Calculated properties

Q: What does r2SCAN+D3(BJ)-ATM+SOC give for a (110)-oriented surface of CaYIr (F-43m, no. 216) (16.6 Å film)?
A: The work function φ is 3.04 eV.

Task: estimate the HSEsol+SOC result for a (001) film of MgScNi (about 8 Å thick (on the ordered crystal's own axes), with Zn for the outermost Mg).
Answer: work function φ 3.54 eV

Task: estimate the DFT-LDA result for a (001)-oriented surface of YbB12 (Fm-3m, no. 225) (11.2 Å film).
Answer: work function φ 5.24 eV
Experimentally, YbB12 (phase not stated) has a work function of 4.2 eV (compact sample, effective value at 1900 K, thermionic emission).

Q: What does r²SCAN give for the (001) surface of CoPSe (Pbca) (5.5 Å film)?
A: The work function φ is 4.89 eV.

Task: estimate the DFT-LDA result for a (111)-oriented surface of Ti3Te (Pm-3m, no. 221) (7.1 Å film).
Answer: work function φ 3.66 eV

Q: What does r²SCAN give for a (11-20)-oriented surface of Ru5Ni3 (P-6m2, no. 187) (5.3 Å film)?
A: The work function φ is 4.41 eV.

Task: estimate the HSE result for a (110)-oriented surface of Zr2MnRh (P4/mmm, no. 123) (4.5 Å film) (remark: doubtful: a missing or small moment may come from starting with too little spin, or none).
Answer: work function φ 3.52 eV

Q: What does HISS give for a (110)-oriented surface of Ti3Mo2Pt (P4/mmm, no. 123) (8.9 Å film)?
A: The work function φ is 4.36 eV.

Task: estimate the HSE result for a (101)-oriented surface of Hf3Ge2 (P4/mbm, no. 127) (6.5 Å film).
Answer: work function φ 3.77 eV

Task: estimate the r²SCAN result for a (11-20) film of HfAgZn (about 9 Å thick, with Mg for the outermost Ag).
Answer: work function φ 4.41 eV

Task: estimate the HSE result for the (10-11) surface of Cu2SnP2 (P-3m1) (11.8 Å film).
Answer: work function φ 4.60 eV

Task: estimate the HSE result for a (10-10) thin film of Ti3Pd3Ge2Si (about 11 Å thick (on the ordered crystal's own axes), with Sn for the outermost Ge) (remark: doubtful).
Answer: work function φ 4.25 eV